r²SCAN run on intermetallic MnCo (R-3m) finished: absorption cross section per particle volume (C_abs/V) for a small sphere immersed in water, 400 to 700 nm = 14 μm²/μm³, absorption cross section per particle volume (C_abs/V) for a small sphere immersed in water, 700 to 1350 nm = 4.6 μm²/μm³
r²SCAN run on Ca2GaGe3 (calcium gallium germanide) (Cm) finished: absorption cross section per particle volume (C_abs/V) for a small sphere immersed in water, 400 to 700 nm = 12 μm²/μm³, absorption cross section per particle volume (C_abs/V) for a small sphere immersed in water, 700 to 1350 nm = 5.4 μm²/μm³
r²SCAN run on Ni3RhSe4 (nickel rhodium selenide) (P-43m) finished: absorption cross section per particle volume (C_abs/V) for a small sphere immersed in water, 400 to 700 nm = 32 μm²/μm³, absorption cross section per particle volume (C_abs/V) for a small sphere immersed in water, 700 to 1350 nm = 5.3 μm²/μm³
r²SCAN run on SrZn2Ga2 (I4/mmm) finished: absorption cross section per particle volume (C_abs/V) for a small sphere immersed in water, 400 to 700 nm = 18 μm²/μm³, absorption cross section per particle volume (C_abs/V) for a small sphere immersed in water, 700 to 1350 nm = 4.8 μm²/μm³
r²SCAN run on V4WRu5 (P4/mmm) finished: absorption cross section per particle volume (C_abs/V) for a small sphere immersed in water, 400 to 700 nm = 6.9 μm²/μm³, absorption cross section per particle volume (C_abs/V) for a small sphere immersed in water, 700 to 1350 nm = 3.4 μm²/μm³
r²SCAN run on intermetallic Zr2CoCu (P4/mmm) finished: absorption cross section per particle volume (C_abs/V) for a small sphere immersed in water, 400 to 700 nm = 15 μm²/μm³, absorption cross section per particle volume (C_abs/V) for a small sphere immersed in water, 700 to 1350 nm = 7.0 μm²/μm³
r²SCAN run on Ca2NbIr4Ge3 (P-4m2) finished: absorption cross section per particle volume (C_abs/V) for a small sphere immersed in water, 400 to 700 nm = 13 μm²/μm³, absorption cross section per particle volume (C_abs/V) for a small sphere immersed in water, 700 to 1350 nm = 4.8 μm²/μm³
r²SCAN run on intermetallic Ti3Ni2Ru (P4/mmm) finished: absorption cross section per particle volume (C_abs/V) for a small sphere immersed in water, 400 to 700 nm = 9.5 μm²/μm³, absorption cross section per particle volume (C_abs/V) for a small sphere immersed in water, 700 to 1350 nm = 6.3 μm²/μm³
r²SCAN run on V4Mo2Al3C3 (C2/c) finished: absorption cross section per particle volume (C_abs/V) for a small sphere immersed in water, 400 to 700 nm = 12 μm²/μm³, absorption cross section per particle volume (C_abs/V) for a small sphere immersed in water, 700 to 1350 nm = 6.1 μm²/μm³
r²SCAN run on HfZrSnC (hafnium zirconium tin carbide) (P63mc) finished: absorption cross section per particle volume (C_abs/V) for a small sphere immersed in water, 400 to 700 nm = 13 μm²/μm³, absorption cross section per particle volume (C_abs/V) for a small sphere immersed in water, 700 to 1350 nm = 6.8 μm²/μm³
r²SCAN run on Y3Ir7Zn2 (R-3m) finished: absorption cross section per particle volume (C_abs/V) for a small sphere immersed in water, 400 to 700 nm = 14 μm²/μm³, absorption cross section per particle volume (C_abs/V) for a small sphere immersed in water, 700 to 1350 nm = 3.1 μm²/μm³
r²SCAN run on intermetallic BaCaAgZn (F-43m) finished: absorption cross section per particle volume (C_abs/V) for a small sphere immersed in water, 400 to 700 nm = 30 μm²/μm³, absorption cross section per particle volume (C_abs/V) for a small sphere immersed in water, 700 to 1350 nm = 9.9 μm²/μm³
r²SCAN run on Ca2Pd6SiP (Pmmn) finished: absorption cross section per particle volume (C_abs/V) for a small sphere immersed in water, 400 to 700 nm = 20 μm²/μm³, absorption cross section per particle volume (C_abs/V) for a small sphere immersed in water, 700 to 1350 nm = 8.0 μm²/μm³
r²SCAN run on ordered Mg0.75Zn0.25Pd (I4/mmm) finished: absorption cross section per particle volume (C_abs/V) for a small sphere immersed in water, 400 to 700 nm = 31 μm²/μm³, absorption cross section per particle volume (C_abs/V) for a small sphere immersed in water, 700 to 1350 nm = 3.4 μm²/μm³
r²SCAN run on intermetallic FeIr2Pt (I-4m2) finished: absorption cross section per particle volume (C_abs/V) for a small sphere immersed in water, 400 to 700 nm = 7.4 μm²/μm³, absorption cross section per particle volume (C_abs/V) for a small sphere immersed in water, 700 to 1350 nm = 2.8 μm²/μm³
r²SCAN run on Ti6P2O (C2/m) finished: absorption cross section per particle volume (C_abs/V) for a small sphere immersed in water, 400 to 700 nm = 15 μm²/μm³, absorption cross section per particle volume (C_abs/V) for a small sphere immersed in water, 700 to 1350 nm = 4.9 μm²/μm³
r²SCAN run on Sr3Pd6As4P2 (Immm) finished: absorption cross section per particle volume (C_abs/V) for a small sphere immersed in water, 400 to 700 nm = 21 μm²/μm³, absorption cross section per particle volume (C_abs/V) for a small sphere immersed in water, 700 to 1350 nm = 8.7 μm²/μm³
r²SCAN run on ScCrRu2C (P4/mmm) finished: absorption cross section per particle volume (C_abs/V) for a small sphere immersed in water, 400 to 700 nm = 9.7 μm²/μm³, absorption cross section per particle volume (C_abs/V) for a small sphere immersed in water, 700 to 1350 nm = 2.2 μm²/μm³
r²SCAN run on intermetallic SrNi6Sn6 (Immm) finished: absorption cross section per particle volume (C_abs/V) for a small sphere immersed in water, 400 to 700 nm = 13 μm²/μm³, absorption cross section per particle volume (C_abs/V) for a small sphere immersed in water, 700 to 1350 nm = 5.9 μm²/μm³
r²SCAN run on Ba2Pd2Ga (Immm) finished: absorption cross section per particle volume (C_abs/V) for a small sphere immersed in water, 400 to 700 nm = 24 μm²/μm³, absorption cross section per particle volume (C_abs/V) for a small sphere immersed in water, 700 to 1350 nm = 6.3 μm²/μm³
r²SCAN run on intermetallic Ca4MgAu (C2/c) finished: absorption cross section per particle volume (C_abs/V) for a small sphere immersed in water, 400 to 700 nm = 62 μm²/μm³, absorption cross section per particle volume (C_abs/V) for a small sphere immersed in water, 700 to 1350 nm = 4.2 μm²/μm³
r²SCAN run on Y6MgNi2 (Immm) finished: absorption cross section per particle volume (C_abs/V) for a small sphere immersed in water, 400 to 700 nm = 19 μm²/μm³, absorption cross section per particle volume (C_abs/V) for a small sphere immersed in water, 700 to 1350 nm = 5.6 μm²/μm³
r²SCAN run on intermetallic Rh8Pt (I4/mmm) finished: absorption cross section per particle volume (C_abs/V) for a small sphere immersed in water, 400 to 700 nm = 6.4 μm²/μm³, absorption cross section per particle volume (C_abs/V) for a small sphere immersed in water, 700 to 1350 nm = 1.4 μm²/μm³
r²SCAN run on RhIrSe6 (rhodium iridium selenide) (P-1) finished: absorption cross section per particle volume (C_abs/V) for a small sphere immersed in water, 400 to 700 nm = 9.8 μm²/μm³, absorption cross section per particle volume (C_abs/V) for a small sphere immersed in water, 700 to 1350 nm = 2.3 μm²/μm³